## SnSi3 (P3m1), (11-20) surface, 6.0 Å film, hydrogen-capped
DFT-PBEsol results
CBM depth below vacuum: 3.1 eV

## MoWS₂Se₂ (Pm), 2D sheet, 3L
HSE06@PBE results
remark: doubtful: the step to a band edge, which was taken from another method's bands, may not hold here
CBM depth below vacuum: 5.3 eV

## Ge₂Sb₂Se₅ (P-3m1), 2D sheet, 1-layer slab
DFT-r2SCAN results
CBM depth below vacuum: 4.5 eV

## IGZO (R3m), (11-20) facet, slab thickness = 6.6 Å
vdW-DF results
CBM depth below vacuum: 4.7 eV

## SiGe (Imm2), (100) facet, 5.9 Å film with H-terminated surfaces
DFT-PBEsol results
CBM depth below vacuum: 3.3 eV

## GeSi5 (P3m1), (11-20) surface, 5.8 Å film, hydrogen-capped
HSE06@PBE results
CBM depth below vacuum: 3.1 eV

## Ge5Si2C (P3m1), (11-20) surface, 7.5 Å film
DFT (LDA) results
CBM depth below vacuum: 4.5 eV

## SnO2, (110) film, about 7 Å thick, with Hf for the outermost Sn
DFT-PBEsol results
CBM depth below vacuum: 4.4 eV

## 1T-hafnium disulfide (P-3m1), 2D sheet, 2L
DFT (LDA) results
CBM depth below vacuum: 5.6 eV

## Al2O3 (R-3), (11-20) surface, 9.6 Å film
r2SCAN+D4 results
CBM depth below vacuum: 3.2 eV
experimental value: Al2O3 (amorphous): electron affinity 3 eV

## ZrSiO4 (F-43m), (110) surface, 11.7 Å film
DFT-PBE results
CBM depth below vacuum: 4.3 eV

## SbVC₂ (R3m), 2D sheet, 1-layer slab
DFT (LDA) results
remark: doubtful
CBM depth below vacuum: 5.6 eV

## Sr₂ZrTiO₆ (strontium zirconium titanium oxide) (I4/m), (100) facet, slab thickness = 11.4 Å
DFT-PBE results
CBM depth below vacuum: 3.1 eV

## calcium chloride (R-3m), 2D sheet, 5L
rev-vdW-DF2 results
CBM depth below vacuum: 2.8 eV

## Ge2AsP, sheet
DFT-r2SCAN results
CBM depth below vacuum: 3.9 eV

## BiSbSeTe₂ (R3m), 2D sheet, 2L
PBE+D3 results
remark: doubtful
CBM depth below vacuum: 4.4 eV

## aluminum nitride (F-43m), (110) facet, slab thickness = 9.3 Å
DFT-PBEsol results
CBM depth below vacuum: 3.1 eV
experimental value: AlN (wurtzite, P63mc): electron affinity 1.9 eV (298 K)

## Ga2TeSe (P-3m1), sheet, 4 layers
DFT (LDA) results
CBM depth below vacuum: 4.1 eV

## AlIn₄P₂As₃ (C2), (100) facet, slab thickness = 9.4 Å
DFT-PBEsol results
CBM depth below vacuum: 3.6 eV

## zinc tin arsenide (P3m1), (11-20) facet, slab thickness = 6.3 Å
DFT-PBE results
CBM depth below vacuum: 5.0 eV

## Bi₂Sb₂SeTe₅ (Cm), 2D sheet, 1-layer slab
optB86b-vdW results
remark: doubtful
CBM depth below vacuum: 4.5 eV

## Cs2PtBr6, (110) film, about 8 Å thick, with H for the outermost Br
r2SCAN+rVV10 results
CBM depth below vacuum: 2.9 eV

## ScAlN₂ (scandium aluminum nitride) (I4₁/amd), (001) facet, slab thickness = 8.4 Å
RPBE results
CBM depth below vacuum: 2.2 eV

## Sb2Se2Te (R3m), sheet, 1 layer
PBE0@PBE results
remark: doubtful
CBM depth below vacuum: 4.4 eV